Q: What does r2SCAN give for monoclinic La6C3F2 (C2/m, no. 12)?
A: The heat of formation is -1.3 eV atom⁻¹.

Task: estimate the r2SCAN result for Na2HgCdF8 (P-1).
Answer: heat of formation -2.0 eV atom⁻¹